Calculated properties

Calculations on the (100) surface of LuCrO3 (Pnma) (11.0 Å film) with PBEsol (remark: not the ground state) yield a magnetic moment per atom of 0.60 μB/atom.
Calculations on tetragonal YVSi2S2 (P4mm, no. 99) with PBEsol yield a magnetic moment per atom of 0.04 μB/atom.
With r2SCAN, we obtain for a (001) slab of tetragonal MgMnGe (P4/nmm, no. 129) (slab thickness = 19.3 Å) a magnetic moment per atom of 0.86 μB/atom.
Calculations on BeCo (Pm-3m) with PBEsol yield a magnetic moment per atom of 0.17 μB/atom.
With PBEsol, we obtain for a (11-20) slab of L11 NiCu (R-3m, no. 166) (slab thickness = 4.9 Å) (remark: doubtful) a magnetic moment per atom of 0.19 μB/atom.
Calculations on a two-dimensional crystal of Mn2NiPtCl8 with r2SCAN (remark: not the ground state) yield a magnetic moment per atom of 1.00 μB/atom.
With r²SCAN+rVV10, we obtain for monoclinic VSnSe4 (C2/m, no. 12) a magnetic moment per atom of 0.19 μB/atom.
With r²SCAN+rVV10, we obtain for orthorhombic MnFe2Co2 (Immm, no. 71) a magnetic moment per atom of 2.39 μB/atom.
With PBEsol, we obtain for a (010) slab of orthorhombic RhCo4 (Immm, no. 71) (slab thickness = 3.5 Å) a magnetic moment per atom of 1.66 μB/atom.
Calculations on orthorhombic GdScSi2 (Amm2, no. 38) with PBE yield a magnetic moment per atom of 1.80 μB/atom.
Calculations on hexagonal Mn3Sn (P63/mmc, no. 194) with PW91 yield a magnetic moment per atom of 1.29 μB/atom.
With PBE, we obtain for B2 CoFe a magnetic moment per atom of 2.27 μB/atom. As measured, it has a saturation moment per atom of 2.35 μB (CuZn type, 0 K, ordered state).